| formula | case | functional | remark | X-ray absorption cross-section σ at O K-edge peak 1 of 4 [Mb] | X-ray absorption cross-section σ at the 2nd of 4 O K-edge peaks [Mb] | O K-edge XAS peak height (absolute cross section, 3rd of 4 peaks) [Mb] | peak absorption cross section σ_peak at the oxygen K edge (4th peak out of 4) [Mb] |
|---|---|---|---|---|---|---|---|
| a-In–Ga–Zn–O with cation ratio In:Ga:Zn = 3:1:1 | O atom (neighbours Ga at 1.85 Å (which has 4 O), Zn at 1.95 Å (4 O), In at 2.24 Å (6 O), In at 2.30 Å (5 O)), quenched, defect-free, sample ID 4, 1 eV broadening applied, energy calibrant: measured ZnO peak | r2SCAN with half a core hole | not checked against measurements; a learned potential made the glass | 1.29 | 0.83 | 0.92 | 0.44 |